We ran PBEsol on Ti6Al2P (P-62m) and found that its volume is 15.9 Å³ per atom.

When Mo at the Cr position (Mo_{Cr}) in Ta₃CrC₄ (P4/mmm, tetragonal) (site fraction 1/4) is calculated with PBEsol+DMFT, the largest long-lived d-shell local moment in the paramagnetic state is 1.614 μB and the maximum short-time (τ = 0) d-shell moment is 2.381 μB.

We ran PBEsol on As at the Sb position (As_{Sb}) in Zr₆IrSb₂ (P6̄2m, hexagonal) (As doping level: 25%) and found that its electronic density of states near the Fermi level (within about 0.4 eV) is 0.797 states/eV per atom.

When the (010) surface plane of NaAlSe₂ (C2/c, monoclinic) (8.8 Å thick film) is calculated with MS1, the electron affinity (EA) is 2.57 eV.

We ran r2SCAN on a neutral vacant Ga site (Vac_{Ga}) in defect stannite zinc selenogallate (I4̄2m, tetragonal) (35-atom supercell, referenced to the pure elements) and found that its formation enthalpy is 4.55 eV.

We ran BEEF-vdW on Co at the Ru position (Co_{Ru}) in Ru₂PtGa₃ (P4/mmm, tetragonal) (site fraction 1/8) (remark: doubtful: it includes the strain energy of another functional's geometry) and found that its substitution energy is 0.27 eV.

We ran optPBE-vdW on BaYZn₂Ge₂ (P3̄m1, trigonal) and found that its electronic density of states near the Fermi level (within about 0.2 eV) is 0.601 states/eV per atom.

When CsGaSe₂ (C2/c, monoclinic) is calculated with PBEsol, the lowest Γ-point phonon frequency excluding acoustic modes (imaginary reported as negative) is 25.05 cm-1.